Calculations on Mn₂Na₂Se₆V (C2/m) with r2SCAN yield a μ_0M of 0.42 T and a spin polarization P at the Fermi energy of 100 %.